First-principles data

Task: estimate the LDA result for Ti3Mo3Ru7 (R3m, rhombohedral).
Answer: density of states within about 0.4 eV of the Fermi energy 1.240 states/eV per atom

Task: estimate the optB88-vdW result for a substitutional Rb impurity at the Ba site (site 1 of 2) in BaAlGe (P63/mmc, hexagonal) (1 of 16 replaced).
Answer: density of states within about 0.4 eV of the Fermi energy 0.488 states/eV per atom

Task: estimate the r²SCAN+SOC result for a substitutional Pd impurity at the Pt site in Pt3Al (Pm-3m, cubic) (1 of 24 replaced).
Answer: density of states within about 0.4 eV of the Fermi energy 0.576 states/eV per atom

Q: What does r2SCAN give for a substitutional Pt impurity at the Pd site (next to 4 Mg and 8 Pd) in MgCoPd6 (P4/mmm, tetragonal) (1 of 24 replaced)?
A: The density of states within about 0.4 eV of the Fermi energy is 0.855 states/eV per atom, the spin polarization around the Fermi energy is -25.79 %, the M_tot per cell is 13.55 μ_B and the highest spin magnetic moment among all atomic sites is 2.240 μ_B.

Task: estimate the HSE06 result for a substitutional Sn impurity at the Al site in ScW2Al4 (I4/mmm, tetragonal) (1 of 16 replaced).
Answer: density of states within about 0.4 eV of the Fermi energy 0.333 states/eV per atom

Q: What does HSE06 give for LaZr15Si8 (Imm2, orthorhombic)?
A: The density of states within about 0.4 eV of the Fermi energy is 0.465 states/eV per atom.

Q: What does r²SCAN+SOC give for a substitutional Ge impurity at the Sn site (8-fold site) in In5Ga2Sn4 (C2/m, monoclinic) (1 of 12 replaced)?
A: The density of states within about 0.4 eV of the Fermi energy is 0.442 states/eV per atom.

Q: What does HSE06 give for In4BSb5 (Cm)?
A: The density of states within about 0.4 eV of the Fermi energy is 0.029 states/eV per atom.